DFT results

Within rev-vdW-DF2, the band of the scissor of BH2 bonded to two Ge (one mode per cell) at the reacting site after the step BH3(g) → BH2* + H* (at the two atoms of one dimer (bare Ge and bare Ge)) on pristine Si(001)(2×1) (lateral cell size 2.4 nm²) (remark: not checked against measurements; the product may have lower forms) is found to have an absolute IR intensity A per cell (E-field perpendicular to the surface) of 11 km/mol.

atomic N adlayer on Al-terminated θ-CuAl$_{2}$(001) (simulation cell of 1.46 nm² in the surface plane) was studied in rev-vdW-DF2 (remark: not checked against measurements; the surface itself rearranges; lies above a mixture of thinner and denser layers in rev-vdW-DF2), where its ΔE$_{f}$ per adsorbate at 2.7 nm^-2 vs. N$_{2}$(g), mean equals -1.67 eV, its ΔE$_{f}$ per adsorbate at 5.5 nm^-2 vs. N$_{2}$(g), mean equals -1.70 eV, its ΔE$_{f}$ per adsorbate at 8.2 nm^-2 vs. N$_{2}$(g), mean equals -1.76 eV, its ΔE$_{f}$ per adsorbate at 11.6 nm^-2 vs. N$_{2}$(g), mean equals -1.66 eV, its ΔE$_{f}$ per adsorbate at 12.3 nm^-2 vs. N$_{2}$(g), mean equals -1.57 eV and its ΔE$_{f}$ per adsorbate at 13.0 nm^-2 vs. N$_{2}$(g), mean equals -1.54 eV.